PET-OMAD-S (machine-learned potential) predicts that Pt2Cu3 in #84 has a Hill shear modulus of 55.21 GPa, a Hill Young's modulus E_H of 151.2 GPa, a C11 of 249.4 GPa, a C12 of 156.5 GPa, a C13 of 162.8 GPa and a C33 of 268.9 GPa.
PET-MAD-S 1.6 (machine-learned potential) predicts that Ca3YZr2N6 in #12 has a Hill shear modulus of 114.3 GPa, a Hill Young's modulus E_H of 271.1 GPa, a Poisson's ratio (Voigt–Reuss–Hill average) of 0.186, a speed of sound (longitudinal, polycrystalline) of 7.883 km s⁻¹, a transverse acoustic velocity v_T in polycrystalline form of 4.896 km s⁻¹ and a Debye characteristic temperature from elastic data of 669.9 K.
PET-MAD-S 1.6 (machine-learned potential) predicts that Hg3ZnSeTe3 in #25 has a Hill shear modulus of 14.74 GPa, a Hill Young's modulus E_H of 39.65 GPa, a Poisson's ratio (Voigt–Reuss–Hill average) of 0.345, a speed of sound (longitudinal, polycrystalline) of 2.925 km s⁻¹, a transverse acoustic velocity v_T in polycrystalline form of 1.423 km s⁻¹ and a Debye characteristic temperature from elastic data of 149.6 K.
MACE-MPA-0 (machine-learned potential) predicts that half-Heusler TiIrAs in F-43m has a Hill shear modulus of 42.72 GPa, a Hill Young's modulus E_H of 119.5 GPa, a C11 of 256.4 GPa, a C12 of 165.0 GPa, a C44 of 40.82 GPa and a Poisson's ratio (Voigt–Reuss–Hill average) of 0.398.
SevenNet-l3i5 (machine-learned potential) gives SrCa2PSb in #99 (remark: doubtful: it relaxed to a cell whose proportions differ from the given one's by over 8%) a Hill shear modulus of 9.87 GPa, a Hill Young's modulus E_H of 26.24 GPa, a C11 of 54.78 GPa, a C12 of 14.28 GPa, a C13 of 19.28 GPa and a C33 of 26.96 GPa.
PET-OMat-S (machine-learned potential) gives CePd2Al2In6 in #12 a Hill shear modulus of 24.08 GPa, a Hill Young's modulus E_H of 64.13 GPa, a highest Gamma-point phonon wavenumber of the calculated cell of 281.6 cm-1, a mixing energy relative to CePd2Al8 and CePd2In8 in the C2/m structure of 26.24 meV/atom, a Poisson's ratio (Voigt–Reuss–Hill average) of 0.331 and a speed of sound (longitudinal, polycrystalline) of 3.596 km s⁻¹.
PET-OMat-S (machine-learned potential) predicts that Mg2CdHgSe4 in Cm has a Hill shear modulus of 15.30 GPa, a Hill Young's modulus E_H of 41.12 GPa, a Poisson's ratio (Voigt–Reuss–Hill average) of 0.344, a speed of sound (longitudinal, polycrystalline) of 3.611 km s⁻¹, a transverse acoustic velocity v_T in polycrystalline form of 1.763 km s⁻¹ and a Debye characteristic temperature from elastic data of 192.9 K.
SevenNet-0 (machine-learned potential) predicts that Sn4SbP2 in R-3m has a Hill shear modulus of 18.07 GPa, a Hill Young's modulus E_H of 46.72 GPa, a C11 of 65.42 GPa, a C12 of 20.99 GPa, a C13 of 28.50 GPa and a C33 of 52.43 GPa.
PET-OMat-S (machine-learned potential) predicts that ZrVCo in #74 has a Hill shear modulus of 49.56 GPa, a Hill Young's modulus E_H of 134.5 GPa, a highest Gamma-point phonon wavenumber of the calculated cell of 300.4 cm-1, a Poisson's ratio (Voigt–Reuss–Hill average) of 0.357, a speed of sound (longitudinal, polycrystalline) of 5.499 km s⁻¹ and a transverse acoustic velocity v_T in polycrystalline form of 2.593 km s⁻¹.
DFT-PBEsol predicts that NaLi2Nb3Rh3In3 in #44 has a Hill shear modulus of 66.22 GPa, a Hill Young's modulus E_H of 172.4 GPa, a highest Gamma-point phonon wavenumber of the calculated cell of 411.2 cm-1, a mixing energy relative to LiNbRhIn and NaNbRhIn in the F-43m structure of 5.729 meV/atom, a Poisson's ratio (Voigt–Reuss–Hill average) of 0.302 and a speed of sound (longitudinal, polycrystalline) of 5.255 km s⁻¹.
SevenNet-l3i5 (machine-learned potential) gives NbMoSn4 in #140 a Hill shear modulus of 23.29 GPa, a Hill Young's modulus E_H of 64.43 GPa, a C11 of 116.9 GPa, a C12 of 63.45 GPa, a C13 of 79.22 GPa and a C33 of 179.5 GPa.
PET-OMAD-S (machine-learned potential) gives La2Pd2SiAs in P-6m2 a Hill shear modulus of 26.52 GPa, a Hill Young's modulus E_H of 72.58 GPa, a C11 of 153.4 GPa, a C12 of 96.72 GPa, a C13 of 72.79 GPa and a C33 of 89.68 GPa.
BEEF-vdW gives Sn2PtS3Se3 in #156 a Hill shear modulus of 14.43 GPa, a Hill Young's modulus E_H of 35.86 GPa, a C11 of 108.9 GPa and a C12 of 27.16 GPa.
PET-OMat-S (machine-learned potential) predicts that Ba2Pt5Au5 in #47 has a Hill shear modulus of 41.30 GPa, a Hill Young's modulus E_H of 110.1 GPa and a Poisson's ratio (Voigt–Reuss–Hill average) of 0.333.
PET-MAD-S 1.6 (machine-learned potential) predicts that CsScCdBr6 in #149 has a Hill shear modulus of 6.26 GPa, a Hill Young's modulus E_H of 16.78 GPa, a C11 of 29.28 GPa, a C12 of 13.90 GPa, a C13 of 12.74 GPa and a C33 of 21.38 GPa.
DFT-PBEsol predicts that BaCoTe2O8 in #12 has a Hill shear modulus of 18.48 GPa, a Hill Young's modulus E_H of 48.08 GPa, a maximum local spin moment of 2.446 μ_B, a Poisson's ratio (Voigt–Reuss–Hill average) of 0.300, a speed of sound (longitudinal, polycrystalline) of 3.591 km s⁻¹ and a transverse acoustic velocity v_T in polycrystalline form of 1.918 km s⁻¹.